DFT results

r²SCAN run on non-crystalline In-Zn oxide of metal composition In:Zn = 1:5, Zn atom (neighbours O at 1.92, 1.96 and 1.97 Å; nearest metal Zn at 2.91 Å; 4.09 Å from the defect) at an O vacancy holding one H (charge 0; as H on metal; the missing O was bonded to 1 In and 3 Zn; nearest metals Zn at 1.9 Å, Zn at 2.2 Å, Zn at 2.2 Å, In at 2.7 Å and Zn at 3.1 Å) (remark: not checked against measurements; a learned potential made the glass; it may ionize in a larger cell; the isotropic part lacks core polarization; this form is never the stable one in HSE06) finished: isotropic ⁶⁷Zn hyperfine coupling constant = 159 MHz, smallest-magnitude principal component of the zinc-67 hyperfine interaction = 151 MHz, intermediate-magnitude principal value of the ⁶⁷Zn hyperfine tensor = 154 MHz, zinc-67 principal hyperfine parameter A of largest magnitude = 172 MHz
r²SCAN run on non-crystalline Ga-Zn oxide of metal composition Ga:Zn = 1:2, Zn atom (neighbours O at 2.00, 2.13 and 2.14 Å; H at 1.65 Å; nearest metal Zn at 2.81 Å; 1.65 Å from the defect) at an O vacancy holding one H (charge 0; as H on metal; the missing O was bonded to 1 Ga and 2 Zn; nearest metals Zn at 1.7 Å, Ga at 1.9 Å, Zn at 2.3 Å, Zn at 3.2 Å and Zn at 3.4 Å) (remark: not checked against measurements; a learned potential made the glass; it may ionize in a larger cell; the isotropic part lacks core polarization; this form is never the stable one in HSE06) finished: isotropic ⁶⁷Zn hyperfine coupling constant = -0.5 MHz, smallest-magnitude principal component of the zinc-67 hyperfine interaction = -1.7 MHz, intermediate-magnitude principal value of the ⁶⁷Zn hyperfine tensor = -7.7 MHz, zinc-67 principal hyperfine parameter A of largest magnitude = 7.8 MHz